{"formula": "the aqueous cleavage of the Mo-N bond of MoO2(OH)-NHMoO2OH (a cluster model of the oxidised surface of a nitride of Mo) by OH⁻", "case": "3 further explicit waters, etchant at 1 mol/L, hydrolysis", "xc": "ωB97M-V/SMD//B3LYP-D4", "remark": "this method missed its lab check; the change with temperature is unreliable; the metal has fewer neighbors than in many solids, so may react far more easily than its film; the metal may hold too few waters; ωB97M-V's barriers on metals are below measured ones; forms with a further bridge, which can be much lower, were left out", "maximum Gibbs energy rise from the reactants or any minimum to a later transition state at 80 °C [kJ/mol]": 2.4, "log10(k_Eyring/s⁻¹) per bond at 80 °C with 1 mol/L etchant": 12.5}
{"formula": "HF attack on a TaO(OH)2-OTaO(OH)2 cluster representing Ta2O5 with Ta–O bond rupture in aqueous medium", "case": "etchant at 1 mol/L, no additional explicit waters, path with prior binding of the new group to the metal", "xc": "ωB97M-V/SMD//B3LYP-D4", "remark": "this method missed its lab check; the change with temperature is unreliable; the metal has fewer neighbors than in many solids, so may react far more easily than its film; the metal may hold too few waters; ωB97M-V's barriers on metals are below measured ones; forms with a further bridge, which can be much lower, were left out", "maximum Gibbs energy rise from the reactants or any minimum to a later transition state at 80 °C [kJ/mol]": 72.1, "log10(k_Eyring/s⁻¹) per bond at 80 °C with 1 mol/L etchant": 2.2}